DFT-PBEsol run on ordered Ga0.5Al0.5Sb in No. 115 finished: lattice constant a = 4.350 Å, lattice constant c = 6.125 Å, density = 4.875 g/cm³, mean distance to the nearest neighbour = 2.657 Å
GLLB-SC run on ScAlN2 in P4/mmm, -1% uniaxial strain along [110] finished: electron effective mass = 0.34 electron masses
DFT-PBEsol run on TaWMoRu in F-43m finished: formation energy = -0.1 eV per atom
DFT-PBEsol run on rock-salt niobium carbide in No. 225, +1% biaxial strain in the (001) plane finished: calculated band gap = 0.0 eV; vs measured: unstrained NbC (NaCl type, Fm-3m): band gap = 0 eV (a metal, no gap)
DFT-PBEsol run on zinc-blende AlAs in F-43m, +2.25% uniaxial strain along [111], other dimensions held finished: energy relative to the unstrained cell = 4.911 meV/atom, uniaxial stress, positive in tension = 3.050 GPa
GFN1-xTB (tight binding) run on InAl2P2As in No. 156 finished: elastic constant C44 = 21.16 GPa, Poisson's ratio (Hill average) = 0.323, Vickers hardness (empirical estimate) = 3.975 GPa, longitudinal speed of sound in a polycrystal = 5.240 km/s, transverse speed of sound in a polycrystal = 2.679 km/s, elastic Debye temperature = 313.9 K
PET-OMat-S (machine-learned potential) run on ZrWC2 in No. 187 finished: elastic constant C44 = 114.0 GPa, Poisson's ratio (Hill average) = 0.282, longitudinal speed of sound in a polycrystal = 6.443 km/s, transverse speed of sound in a polycrystal = 3.550 km/s, elastic Debye temperature = 522.1 K
DFT-PBEsol run on niobium monoxide (NbO) in No. 221 (remark: without LO-TO splitting) finished: highest zone-center phonon = 511 cm⁻¹
PBE0@PBE run on CaMg2Sb2 in No. 164, -1.5% biaxial strain in the (0001) plane, other dimensions held finished: calculated band gap = 2.1 eV
DFT-PBEsol run on tetragonal BaO2 in I4/mmm, +1.5% shear strain between [110] and [001] finished: lowest optical phonon at the zone centre (negative if imaginary) = 163.4 cm⁻¹
DFT-PBEsol run on zinc-blende ZnO, +1% biaxial strain in the (111) plane finished: longitudinal speed of sound in a polycrystal = 5.837 km/s, transverse speed of sound in a polycrystal = 2.662 km/s, elastic Debye temperature = 391.2 K; vs measured: unstrained ZnO (hexagonal, point group 6mm, P63mc): longitudinal speed of sound = 6.4 km/s (single crystal, extensional mode); unstrained ZnO (wurtzite, P63mc): transverse speed of sound = 2.833 km/s (single crystal, 293 K, Hill average from single-crystal constants, ultrasonic pulse), Debye temperature = 415.8 K (single crystal, 293 K, from elastic constants, ultrasonic pulse)
MACE-MPA-0 (machine-learned potential) run on WVC2 in No. 115 (remark: without LO-TO splitting) finished: highest zone-center phonon = 606 cm⁻¹